Computed values

InGaSe2 [P-3m1] was studied in PET-OMat-S+D3(BJ) (machine-learned potential) (remark: without LO-TO splitting), where its highest-frequency Γ mode without LO–TO splitting equals 260 cm^-1.